Computed values

- triclinic Gd$_{2}$AsO$_{5}$ in P$\bar{1}$: DFT-r2SCAN bulk modulus K 78 GPa
- spinel tin(IV) nitride in Fd$\bar{3}$m: DD-RSH-CAM with spin-orbit coupling calculated lowest direct band-to-band transition energy minus band gap in DD-RSH-CAM 0.00 eV